Calculated properties

Crystal & Space group & Case & Theory & Volume [Å³ per atom] \\
\hline
Cu2ZnO4 & I41/amd, No. 141 & - & r²SCAN & 10.9 \\
Sn2CGe & P63mc, No. 186 & -1.2% biaxial strain in the (10-10) plane & PET-OMat-S (machine-learned potential) & 22.5 \\
MnMoCo2 & P4/mmm & - & GGA-PBEsol & 11.3 \\
Rb2HfCl4Br2 & I4/mmm, No. 139 & - & r²SCAN & 31.2 \\
stannite CuMn2InSe4 & - & -1.5% biaxial strain in the (001) plane & r²SCAN & 24.4 \\
Al2CO & P-4m2, No. 115 & +1.5% biaxial strain in the (001) plane & GGA-PBEsol & 11.2 \\
Sn2PbSi5 & P-42m & -2.25% uniaxial strain along [001] & vdW-DF3-opt1 & 25.6 \\
TiRh2Al3 & P4/mmm, No. 123 & - & r2SCAN+rVV10 & 14.1 \\